First-principles data

Q: What does DFT (r2SCAN) give for intermetallic Sc2RuAu in Fm-3m, No. 225?
A: The volume is 17.7 A^3/atom.

Task: estimate the r2SCAN+rVV10 result for C12H4Cl3O5S5 in P-1, No. 2.
Answer: volume 13.7 A^3/atom

Q: What does r2SCAN+U give for KV2O4(SeO3) in Pnma, No. 62?
A: The volume is 15.6 A^3/atom.

Q: What does r2SCAN+U+rVV10 give for MoP5O15 in P21/m, No. 11?
A: The volume is 14.2 A^3/atom.

Task: estimate the r2SCAN+rVV10 result for V3Te4Se2 in C2/m, No. 12.
Answer: volume 24.4 A^3/atom

Task: estimate the DFT (r2SCAN) result for the potassium europium iron hydride KEuFeH6 in F-43m, No. 216.
Answer: volume 11.5 A^3/atom

Task: estimate the DFT (r2SCAN) result for the rubidium silver yttrium fluoride RbAgYF5 in C2/c, No. 15.
Answer: volume 18.8 A^3/atom

Q: What does DFT (r2SCAN) give for intermetallic Mg2HfCo9 in R-3m, No. 166?
A: The volume is 12.9 A^3/atom.

Q: What does r2SCAN+rVV10 give for the lanthanum tin telluride La2SnTe5 in Pbam, No. 55?
A: The volume is 31.5 A^3/atom.

Task: estimate the DFT (r2SCAN) result for CaLa4Au5 in P4/mmm.
Answer: volume 26.3 A^3/atom

Q: What does DFT (r2SCAN) give for Ba2Pd3Ga5 in Ibam?
A: The volume is 21.4 A^3/atom.

Task: estimate the r2SCAN+rVV10 result for KMgSbTe3 in P21/m.
Answer: volume 35.6 A^3/atom